DFT results

Formula, Space group, Method, Bulk modulus [GPa]
Al7PSb6, I-4m2, SevenNet-0 (machine-learned potential), 54